Calculated properties

formula & space group & system & functional & result \\
\hline
Be$_3$CoSe$_4$ & P$\bar{4}$3m & temperature: 300 & hybrid DFT (HSE06) & share of the heat-carrying phonons' scattering that is by four-phonon collisions at 300 K by the Boltzmann equation in HSE06 6.1 %; free path beyond which half of the heat is carried at 300 K by the Boltzmann equation in HSE06 160.3 nm \\
HoMgRuH6 & F-43m & - & DFT (r2SCAN) & density 6.18 g/cm³; energy above competing phases 48 meV/atom; states at Fermi level 0.27 per eV per atom \\
CsRb$_2$Hf$_3$Ge$_3$TaO$_{16}$ & Cm & - & r²SCANh & calculated band gap 5.36 eV \\
(011)-oriented AgBi$_3$O$_6$ surface & P2$_1$/c & - & DFT (r2SCAN) & surface energy 0.41 J/m² \\